Calculated properties

decomposition of CH3CH2I* to CH2CH2I* + H* over Ir(111) in the presence of coadsorbed cyclopentadienyl (Cp) at 1.9 nm⁻², lateral cell area: 1.61 nm² by r2SCAN+rVV10//rev-vdW-DF2 (remark: not checked against measurements; the layer has a lower arrangement that the search missed) → reaction energy with each species adsorbed separately -0.32 eV
reaction Al(CH3CH(CH2)CH3)2(acac)* → Al(CH3CH(CH2)CH3)(acac)* + CH3CH(CH2)CH3* on Al/Cu-terminated η2-CuAl(001) (axes b < c < a), acac: acetylacetonate by RPBE//rev-vdW-DF2 (remark: this method puts whole depositions too far uphill) → reaction energy with each species adsorbed separately -0.71 eV
Si52N56H16 supercell representing Si-rich amorphous SiN:H with 13 at% H, reaction Si-N + HCl → Si-Cl + H-N of one molecule with one Si-N bond, arithmetic mean across 3 typical bonds by r2SCAN+rVV10 (remark: this method missed its lab check on reaction energies; the glass is a bond-switching model; many such bonds gave no path; at some sites the attacked bond doesn't fully break) → ΔrE relative to the infinitely separated molecule and glass, negative if exoergic 0.66 eV
amorphous Hf2Si2O5N2, reaction Si-O + H2 → Si-H + H-O of one molecule with one Si-O bond, lowest found in a search over such bonds by r2SCAN+rVV10 (remark: this method missed its lab check on reaction energies; a learned potential made the glass; the search is unsure in glasses with a metal) → ΔrE relative to the infinitely separated molecule and glass, negative if exoergic 0.04 eV
surface step Rh(CH3C(O)CHC(CH2)O)(C2H4)2* → Rh(C2H4)2* + CH3C(O)CHC(CH2)O* on the Rh(100) surface by optB88-vdW//rev-vdW-DF2 (remark: this method puts whole depositions too far uphill) → reaction energy with each species adsorbed separately -0.59 eV
bond scission in SiH3CH3* giving CH3* and SiH3* on the Si-terminated (111) facet of CoSi2 bearing 16.1 Si adatoms per nm², lateral cell area: 1.12 nm² by RPBE//rev-vdW-DF2 (remark: not checked against measurements) → reaction energy with each species adsorbed separately -0.80 eV
hydrogenated amorphous silicon carbide (SiC:H) with 42% H (modelled as Si40C44H60), reaction Si-H + HBr → Si-Br + H2 of one molecule with one Si-H bond, at one 1.48 Å bond picked as typical, with the attacked Si bonded to 1 H and 3 C, and the leaving H to 1 Si by rev-vdW-DF2 on r2SCAN+rVV10 geometries (remark: the same calculation in r2SCAN+rVV10 missed its lab check on reaction energies; the glass is a bond-switching model) → E(reacted glass) + E(gas-phase by-product) − E(pristine glass) − E(gas-phase reactant) -0.39 eV
dissociation of adsorbed Al(C2H5)Cl into adsorbed AlCl and C2H5 on the Al-terminated NiAl(100) surface by rev-vdW-DF2 (remark: this method puts whole depositions too far uphill) → reaction energy with each species adsorbed separately -0.52 eV